{"formula": "CaNiIn2", "case": "(001) film, about 8 Å thick, with Cd for the outermost In", "xc": "HSE06", "density of states within about 0.2 eV of the Fermi level [states/eV per atom]": 0.378}
{"formula": "Ca3TaN3", "sg": "Cmcm", "case": "(001) surface, 12.7 Å film", "xc": "HSE06", "computed smallest direct gap [eV]": 0.751}
{"formula": "Sr2Zn3O5", "sg": "No. 71", "case": "(010) facet, 8.4 Å thin film", "xc": "HSE06", "ionization energy [eV]": 5.2}
{"formula": "Zr3Ir4", "sg": "No. 148", "case": "Pt_Ir (14-fold site), 1 in every 16 substituted", "xc": "r2SCAN", "lattice constant a [Å]": 12.31, "lattice constant c [Å]": 5.577, "mean distance from the doped site to its 14 nearest neighbours [Å]": 2.997, "change in volume per atom [%]": 0.185}
{"formula": "ZrTiAg", "sg": "No. 129", "xc": "r2SCAN", "elastic constant C33 [GPa]": 185.1, "elastic constant C44 [GPa]": 55.04, "Poisson's ratio (Hill average)": 0.333, "longitudinal speed of sound in a polycrystal [km/s]": 4.883, "transverse speed of sound in a polycrystal [km/s]": 2.442, "elastic Debye temperature [K]": 305.0}
{"formula": "orthorhombic perovskite CaZrO3", "case": "Ta_Ca, 1 in every 8 substituted", "xc": "r²SCAN+rVV10", "computed widest gap near the Fermi level [eV]": 3.230, "computed gap between filled and empty levels [eV]": 0.964}
{"formula": "MoIr3", "sg": "No. 194", "case": "In_Mo, 1 in every 6 substituted", "xc": "r2SCAN", "lattice constant a [Å]": 5.524, "lattice constant c [Å]": 4.425, "mean distance from the doped site to its 12 nearest neighbours [Å]": 2.795, "change in volume per atom [%]": 1.131}
{"formula": "TaPtS2Se2", "sg": "Cm", "case": "sheet, 4 layers", "xc": "LDA", "remark": "doubtful", "work function [eV]": 5.0}
{"formula": "NiSn", "sg": "No. 191", "case": "(10-10) facet, 10.6 Å thin film", "xc": "r²SCAN+rVV10", "remark": "doubtful: it includes the strain energy of another functional's geometry", "surface energy [J/m2]": 1.4}
{"formula": "BeCdZnTe3", "sg": "No. 156", "case": "(11-20) facet, 6.4 Å thin film", "xc": "HSE06", "mean distance to the nearest neighbour [Å]": 2.542, "distance between the film's outermost nuclei [Å]": 5.084, "shortest distance between two atoms [Å]": 2.371}
{"formula": "Pb2SSe", "sg": "No. 129", "case": "(100) facet, 13.0 Å thin film", "xc": "r2SCAN", "surface energy [J/m2]": 0.3}
{"formula": "Nb7Ru", "sg": "No. 139", "case": "(100) facet, 9.1 Å thin film", "xc": "r2SCAN", "work function [eV]": 4.4}